First-principles data

## Co2NiPt2 (space group R3m)
HSE06 results
formation enthalpy: -0.3 eV per atom

## intermetallic GdCoPb5 (space group P4/mmm)
HSE06 results
electronic density of states near the Fermi level (within about 0.2 eV): 0.480 states/eV per atom
degree of spin polarisation around EF: -11.73 %
maximum atom-resolved spin moment: 7.209 μ_B

## I3F (space group Cmc21)
PET-MAD-S 1.6+D3(BJ) (machine-learned potential) results
remark: without LO-TO splitting
ω_max(Γ): 405 cm⁻¹

## Sc2Se2Te (space group Immm), +1% (001) biaxial strain
mBJ results
average electron effective mass: 0.78 mₑ